tungsten hemicarbide (R-3m, No. 166) was studied in r2SCAN meta-GGA, where its density equals 17.00 g/cm³, its mean distance to the nearest neighbour equals 2.127 Å, its lattice constant a equals 2.954 Å, its lattice constant c equals 14.72 Å and its mean distance from the W site to its 3 nearest neighbours equals 2.127 Å. When W2C (hexagonal) is measured, the density is 17.15 g/cm³ (X-ray). Within r2SCAN meta-GGA, W6PtAl (Pm-3, No. 200) is found to have a density of 17.71 g/cm³, a mean distance to the nearest neighbour of 2.542 Å, a lattice constant a of 4.990 Å and a mean distance from the W site to its 14 nearest neighbours of 2.899 Å.